Formula	Symmetry	System	Theory	Remark	Result
water attack on SiHF$_2$-H with Si–H bond rupture in aqueous media	-	extra explicit H2O: 3, medium: pure water, mechanism: associative	ωB97M-V/SMD//B3LYP-D4	this method missed its lab check	reactant complex (RC) electronic energy relative to infinitely separated reactants -11.9 kJ/mol; electronic energy of the first transition structure (Si–O formation accompanied by H transfer) measured from the reactants at infinite separation 5.5 kJ/mol; electronic energy change from the separated reactants to the second transition state, in which the Si–H bond is cleaved and H is transferred 28.7 kJ/mol; electronic energy change from the isolated reactants to the product complex -95.8 kJ/mol
gaseous GeCl3(OMe)	-	name: trichloro(methoxy)germane	binary-encounter-Bethe (BEB) theory on Hartree-Fock orbitals with an ωB97M-V threshold	not checked against measurements	total electron-impact ionization cross section Q$_{ion}$(12 eV) 0.0977 Å²; total electron-impact ionization cross section Q$_{ion}$(15 eV) 1.22 Å²; total electron-impact ionization cross section Q$_{ion}$(20 eV) 4.65 Å²; total electron-impact ionization cross section Q$_{ion}$(30 eV) 9.81 Å²; total electron-impact ionization cross section Q$_{ion}$(50 eV) 14.3 Å²; total electron-impact ionization cross section Q$_{ion}$(70 eV) 15.3 Å²
gas-phase dissociative ionization e⁻ + tmeda → CH3NCH2CH2N(CH3)2 + CH3⁺ + 2 e⁻	-	parent molecule: tetramethylethylenediamine	r2SCAN-D4//ωB97X-D3(BJ)	-	thermochemical onset at 0 K 13.00 eV
Si (silicon)	-	pair made of In at a substitutional site and B at a substitutional site, q = 0, C3v	RPBE at r2SCAN's lattice	the structure may be metastable in r2SCAN; the ground state's spin is unsure	mean bond length d_B–Si from the defect B to its 3 nearest Si atoms (64-atom host supercell, 1×1×1 k-mesh) 2.036 Å
reaction Ti(CH3CH(CH2)CH3)CpCl2* + H* → TiCpCl2* + CH3CH(CH3)CH3* on Al-terminated γ-TiAl(110)	-	-	rev-vdW-DF2	the barrier may be far too high, as the path may not begin at the reactant's lowest pose	Ti–C distance in the transition state, breaking bond 2.39 Å; length of the forming C-H bond in the transition state 1.67 Å; rigid-slab imaginary frequency at the first-order saddle point, given as a positive number 695 1/cm; q$_{ads}$(TS), net Bader charge -1.29 e; ΔZPE‡ (forward) 0.05 eV
CH$_2$CHNH$_2$(ads) → CHCHNH$_2$(ads) + H(ads) on NiAl(110) with mixed Al/Ni termination	-	-	rev-vdW-DF2	-	C–H distance in the transition state, breaking bond 1.73 Å; rigid-slab imaginary frequency at the first-order saddle point, given as a positive number 736 1/cm; q$_{ads}$(TS), net Bader charge -0.93 e; ΔZPE‡ (forward) -0.15 eV
adsorbed SiI$_2$OC(CH$_3$)(CHC(CH$_3$)(O)) on NiSi(111) with Ni/Si termination	-	-	rev-vdW-DF2	some starts fell apart, so it may be short-lived	shortest C–Ni bond length between adsorbate and surface 2.26 Å; shortest O–Si bond length between adsorbate and surface 1.70 Å; shortest C–Si bond length between adsorbate and surface 1.97 Å; shortest Si-Si bond length at the adsorbate/surface interface 2.32 Å; d$_{max}$(C-C) within the adsorbate 1.53 Å; longest C-O bond length in the adsorbate 1.44 Å
2H-MoSe2 (P63/mmc) with P on 6.25% of the Se sites (2.0×10²¹ cm⁻³)	-	bulk layered crystal, periodic array of neutral dopants, at the undoped r2SCAN+rVV10 lattice, no spin-orbit coupling	HSE06 on r2SCAN+rVV10 geometries	not checked against measurements; its carriers are neither clearly free nor bound	energy of the conduction valley at 0.25 of the way from K to H relative to the band edge (undoped host) 0.171 eV; change on doping in the energy of the conduction valley at 0.25 of the way from K to H relative to the band edge -0.050 eV; depth of the valence valley at K below the valence band edge (undoped host) 0.274 eV
perovskite (SrTiO$_3$)_4 containing 3 substitutional Ba at Sr positions	-	lowest arrangement found, (001) film clamped to the lattice of SrMoO3, space group Pm, pseudocubic axes a ≤ b	LDA	not checked against measurements; for one orientation of the dopants	lattice parameter a 3.919 Å; b 3.919 Å; unit cell parameter c 3.930 Å; volume per formula unit 60.37 Å^3; mean bridging-anion bond angle between neighbouring octahedra 175.0 degrees; maximum deviation of the cell angles from 90° 0.1 degrees
HfZrO$_4$ (HZO)	Pc, no. 7	La at the Hf position, polar orthorhombic phase, Hf and Zr in alternate (001) planes, charge +1, spin 1, about C1 symmetry	DD-PBE0 on HSE06 geometries	a lower, rearranged state exists; the defect's images may have set the spin's place	net spin magnetization summed over all Hf sites -0.04 electrons; net spin magnetization summed over all La sites 0.04 electrons; net spin magnetization summed over all O sites 2.02 electrons; net spin magnetization summed over all Zr sites -0.02 electrons
α-cristobalite SiO$_2$(101) with 4.9 Q³ silanols/nm²	-	N atom (in C8H26N4Zr; bonded to H, 2 C and Zr) of reacted Zr(NMe2)4 (turned into C8H26N4Zr (with H2 from the slab, on O)), coverage 0.61 × 10¹⁴ cm⁻²	r2SCAN on r2SCAN+rVV10 geometries	other products may be lower	Bader atomic charge q(N) in the electronic ground state -1.21 e; final-state Bader charge of N, including the core-hole charge -1.22 e; gain in QTAIM electron population of the adsorbate due to the core hole (exaggerates the charge transfer) 0.06
gaseous TaMe2	-	name: dimethyltantalum	B2GP-PLYP-D3(BJ)//ωB97X-D3(BJ)	not checked against measurements; a ground state's spin is unsure; spin-contaminated	E(neutral) − E(anion) at the anion's equilibrium geometry 0.55 eV
the aqueous reaction HOCl + Ge(OH)2(GeH3)2 → HCl + Ge(OH)2(GeH3)(OGeH3)	-	undissociated molecules at 1 mol/L in pure water, no explicit solvent	DLPNO-CCSD(T)/CBS//B3LYP-D4 plus ωB97M-V/SMD solvation	checked against only a few measurements	free energy of reaction ΔG$_r$ (T = 25 °C) -295.2 kJ/mol
SiC (silicon carbide)	F$\bar{4}$3m, no. 216	under (111)[1$\bar{1}$0] shear, all other stress components relaxed	RPBE	the same calculation in r2SCAN missed its lab check	theoretical shear strength at the first true-stress peak 30.6 GPa
Sn in place of one Ta atom 0.8 Å below the Si-terminated TaSi2(10-12) surface	-	Sn relaxes off the site	r2SCAN+rVV10 on rescaled rev-vdW-DF2 geometries	the same calculation in rev-vdW-DF2 missed its lab check on pure metals	substitutional defect formation energy with chemical potentials from solid α-Sn and solid Ta 1.80 eV
adsorbate-free Mo(110)	-	surface Mo atom (bonded to 10 Mo, and to Cl and Al of the adsorbate; 0.1 Å above the adsorbate-free surface's top heavy atom) beside intact adsorbed AlCl3, coverage 0.89 × 10¹⁴ cm⁻²	RPBE ΔSCF on r2SCAN+rVV10 geometries	its lab check passed, but had no case like this; at best metastable, as a reacted form is lower	E$_B$(Mo 3d5/2) (E$_F$ = 0, calibrated to one experimental line) 227.87 eV; ΔE$_B$(Mo 3d5/2) relative to the substrate line -0.03 eV
the reaction SiCl(CH3)3* → SiCl(CH3)2* + CH3* on Co(0001)	-	-	optB88-vdW//rev-vdW-DF2	not checked against measurements	reaction energy for separately adsorbed reactants and products -0.38 eV
amorphous HfO$_2$ bearing 6.7 OH groups per square nanometer	-	surface Hf atom (bonded to 6 O, and to N of the adsorbate; 3.3 Å below the adsorbate-free surface's top heavy atom) beside intact adsorbed N2H4, coverage 0.84 × 10¹⁴ cm⁻²	HSE06 ΔSCF on r2SCAN+rVV10 geometries	its lab check passed, but had no case like this; one small patch, and a learned potential made the glass; less sure for a transition metal in a compound	ΔE$_B$(Hf 4f7/2) relative to the substrate line 0.29 eV
amorphous Ga-Zn oxide (Ga:Zn = 2:1)	-	O atom (of a hydroxyl; neighbours Ga at 1.98 Å (which has 4 O), Zn at 2.04 Å (4 O), Zn at 2.05 Å (4 O); H at 0.974 Å; 0.97 Å from the defect) at an O vacancy holding two H (charge +2; as one H on metal and a hydroxyl; the missing O was bonded to 3 Ga; nearest metals Ga at 1.6 Å, Ga at 2.0 Å, Ga at 2.3 Å, Zn at 3.1 Å and Ga at 3.2 Å)	LAK ΔSCF on r2SCAN geometries	a learned potential made the glass; without the cell's charged background, about 0.2 eV higher per unit of positive charge	O 1s binding energy relative to the average for oxygen in the defect-free film 2.14 eV
adsorbate-free Cu(111)	-	intact adsorbed C2F4, coverage 1.14 × 10¹⁴ cm⁻²	r2SCAN on r2SCAN+rVV10 geometries	-	surface work function in the presence of the adsorbate 5.62 eV
the product complex of the gas-phase protolysis Pt(CH2CHCH2)2 + HCOOH → Pt(CH2CHCH2)(HCOO) + CH3CHCH2	-	singlet	ωB97X-D3(BJ)	-	entropy minus the summed entropies of the isolated reactants, all at 1 bar and 298 K -149.2 J/(mol K); Hirshfeld partial charge summed over the first reactant's atoms 0.42 e
InGaZnO$_4$ (IGZO)	P2/m, no. 10	pair made of the O self-interstitial and Al at the Ga position, row-ordered Ga/Zn, charge state +1, S = 1/2, approximate Cs symmetry	HSE06	-	net spin magnetization summed over all Al sites 0.00 electrons; net spin magnetization summed over all Ga sites 0.00 electrons; net spin magnetization summed over all In sites 0.01 electrons; net spin magnetization summed over all O sites 0.99 electrons; net spin magnetization summed over all Zn sites 0.00 electrons
W (tungsten)	Im$\bar{3}$m, no. 229	vacancy, bigger simulation cell, 250 atomic sites	PBEsol	the same calculation in r2SCAN missed its lab check on diffusion in compounds, but not in pure metals	diffusion energy barrier 1.75 eV
monoclinic P21/c HfO$_2$ with uncompensated V_O on 3.12% of the O sites	-	pseudomorphic to the polar phase's (111) plane biaxially strained by 0%, adopting its own minimum-energy orientation, Hf$_{32}$O$_{62}$ cell	r2SCAN+rVV10	not checked against measurements; the monoclinic phase is strongly distorted	calculated band-gap energy (counting any defect levels) 1.53 eV
non-crystalline In-Ga oxide of metal composition In:Ga = 1:1	-	Ga atom (bonded to 4 O; 1.81 Å from the defect) at an O vacancy (charge 0; the missing O was bonded to 3 In and 1 Ga; nearest metals Ga at 1.8 Å, In at 1.8 Å, In at 2.2 Å, In at 2.5 Å and Ga at 3.3 Å)	HSE06 on r2SCAN geometries	such values missed their lab check; a learned potential made the glass	⁷¹Ga quadrupolar coupling constant C_Q -12.2 MHz
gaseous SbOF3	-	name: trifluorooxoantimony	ωB97X-D3(BJ)	-	Sb-O internuclear distance 1.780 Å; r(Sb-F) (center to ligand) 1.857 Å; angle between two Sb–F bonds 98 degrees; angle between the Sb–F and Sb–O bonds 119 degrees
gas-phase reaction Cu(thd)2 → Cu(thd) + thd	-	thd: 2,2,6,6-tetramethyl-3,5-heptanedionato	a collision-limit estimate on PBE0-D3(BJ)	not checked against measurements	log10(k∞,max/s⁻¹) at 200 °C -14.1; log10(k∞,max/s⁻¹) at 300 °C -7.8; log10(k∞,max/s⁻¹) at 400 °C -3.4
SiH$_3$-SiH$_3$ + HCl reaction in water (Si–Si cleavage, cluster model of Si)	-	3 extra explicit H2O, [preassociated etchant] = 1 M, direct route, no adduct	r2SCAN-D4/SMD//B3LYP-D4	this method missed its lab check	maximum Gibbs energy rise from the reactants or any minimum to a later transition state at 25 °C 135.8 kJ/mol; common logarithm of the transition-state theory (TST) rate per bond per second with 1 molar pre-associated etchant at 25 °C -11.0
transition state of the gas-phase reaction CoCp(CO)2 + Si(OH)(NH2)3 → Co(OSi(NH2)3)(CO)2 + CpH	-	singlet path; second reactant: a molecular model of a silanol on nitride; surface modeled: silicon nitride	ωB97X-D3(BJ)	another of the model's groups binds in the highest saddle, which may lie too low	d(H–C) of the forming bond 1.42 Å; forming-bond H-C Mayer BO 0.48
Pca2_1 ZrO$_2$ (101) slab in vacuum (8 cation layers)	-	P ∥ c, 3 HCl(ads) per face, 37 Å² cell	r2SCAN+rVV10	not checked against measurements; it may have no barrier to the lower form; only metastable	expansion (+) or contraction (−) of the 7–8 cation layer spacing relative to bulk (numbering starts at the face the polarization points toward) 5.0 %
gas-phase reaction Zn(OtBu)2 → Zn(OH)(OtBu) + Me2C=CH2	-	-	ωB97M-V//PBE0-D3(BJ)	not checked against measurements	one-step enthalpic barrier at 298 K 249.5 kJ/mol; ΔG^‡ for one step at 298 K, 1 bar 244 kJ/mol; ΔG^‡ for one step at 500 K, 1 bar 241 kJ/mol; ΔG^‡ for one step at 700 K, 1 bar 237 kJ/mol
Al (aluminum)	Fm$\bar{3}$m, no. 225	substitutional P on the Al site at the (111) intrinsic stacking fault	r2SCAN (VASP)	-	Bader charge of P at the site nearest the fault plane -1.8 e; d$_{min}$(P–Al) at the site closest to the fault plane 2.699 Å; off-center displacement of P at the site closest to the fault plane 0.17 Å; net atomic charge of P from Bader analysis, far from the fault -1.7 e; minimum P–Al distance far from the fault plane 2.798 Å; off-site shift Δr(P) at a site remote from the fault 0.02 Å